InGaPAs in Cm was studied in DFT-PBE, where its minimum atomic pair distance r_min equals 2.442 Å.

Experiment gives CdTe (F-43m) an ionisation energy of 5.78 eV. Within DFT-PBE, the (10-10) surface of wurtzite CdTe in P63mc (12.1 Å film) is found to have an IP of 5.31 eV.

Sn3PbS4 in Pm-3m was studied in MACE-MPA-0 (machine-learned potential) (remark: doubtful: the cell and its end members may not have kept one structure), where its mixing enthalpy with respect to Fm-3m PbS and Fm-3m SnS equals 3.154 meV per atom.

Within DFT-PBE, a (110) slab of B2 AlRu in Pm-3m (10.6 Å film) is found to have a WF of 4.73 eV.